Formula & Symmetry & Case & Method & Remark & Vacuum work function [eV] \\
\hline
Ga3Y & R-3m & (10-11) surface plane, d_slab = 10.4 Å & WC & - & 3.64 \\
Zr2Co3Si4 & Cmce & (110) surface, 9.6 Å film & r2SCAN & - & 4.40 \\
Sn2Ru2Mg & P4/mbm & (100) surface plane, d_slab = 11.2 Å & r²SCAN+SOC & - & 4.41 \\
FeCo4Ge & - & (100) film, about 15 Å thick (on the ordered crystal's own axes) & SOGGA & - & 4.34 \\
CoIrTi4 & P4/mmm & (101) surface plane, d_slab = 11.5 Å & PBEsol & doubtful: the cell isn't fully relaxed & 3.29 \\
AlAuTi & F-43m & (110) surface plane, d_slab = 8.5 Å & r2SCAN & - & 4.13 \\
ZrS3 (zirconium trisulfide) & - & chlorine substitutional on sulfur (3-fold site) in a sheet, doped with 16.7% chlorine & vdW-DF2 & doubtful: the k-mesh, or the interpolation on it, may be too coarse & 5.40 \\
Mo2VC2 & R-3m & (11-20) surface plane, d_slab = 10.3 Å & r2SCAN & - & 4.12 \\